DFT results

Formula & System & Functional & Remark & Result \\
\hline
gaseous NI2⁺ & triplet, cation of: nitrogen diiodide & ωB97X-D3(BJ) & a ground state's spin is unsure & ω$_{harm}$ (mode 1 of 3, numbered by increasing wavenumber) 137 cm^-1; ω$_{harm}$ (mode 2 of 3, numbered by increasing wavenumber) 367 cm^-1; ω$_{harm}$ (mode 3 of 3, numbered by increasing wavenumber) 853 cm^-1 \\
OH/H-terminated Ge(100)-(2×1) (one of each per dimer, all OH on the same side of the dimer row) & band of the O-H stretch of OH bonded to Ge (3 modes per cell) at the reacting site before the step O-H* + Hf(NEtMe)4 → O-Hf(NEtMe)3* + HNEtMe, simulation cell of 1.3 nm² & rev-vdW-DF2 & - & ω$_{harm}$ (intensity-weighted mean) 3622 cm^-1 \\
gaseous TeOF2 & name: difluorooxotellurium & ωB97X-D3(BJ) & - & ω$_{harm}$ (mode 1 of 6, numbered by increasing wavenumber) 215 cm^-1; ω$_{harm}$ (mode 2 of 6, numbered by increasing wavenumber) 242 cm^-1; ω$_{harm}$ (mode 3 of 6, numbered by increasing wavenumber) 290 cm^-1; ω$_{harm}$ (mode 4 of 6, numbered by increasing wavenumber) 639 cm^-1; ω$_{harm}$ (mode 5 of 6, numbered by increasing wavenumber) 661 cm^-1; ω$_{harm}$ (mode 6 of 6, numbered by increasing wavenumber) 986 cm^-1 \\
4H-SiC & Ge–H complex (Ge$_\text{Si}$–H$_\text{i}$), 4H polytype, charge +1, Cs symmetry, local vibrational mode: the highest of 2, mainly a stretch of C-H & RPBE at r²SCAN's lattice & - & harmonic frequency 2677 cm^-1 \\